Calculations on As1 C1 Mn1 Na3 O7 in P21/m, no. 11 with GGA-PBEsol yield a largest spin moment on one atom of 4.347 μB.
Calculations on the V_Te^0 defect (6-fold site) in a sheet of Sb2 Te3 (-2% in-plane biaxial strain, 45-atom supercell) with HSE yield a largest spin moment on one atom of 0.000 μB.